When TiSSe (P3m1) is calculated with PBE+D3(BJ), the mean atomic volume is 19 Å^3/atom.